Computed values

With a model fitted to full electron-phonon transport (PBEsol, on bands fitted to HSE06's), we obtain for AlSiCN (P3m1) (carriers: electrons) a maximum n-type power factor (direction-averaged, from a model fitted to full matrix elements) of 39 μW/(cm K²).
With a model fitted to full electron-phonon transport (PBEsol, on bands fitted to HSE06's), we obtain for ZnBeS<sub>2</sub> (I-42d) (carriers: both) a maximum n-type power factor (direction-averaged, from a model fitted to full matrix elements) of 6.4 μW/(cm K²).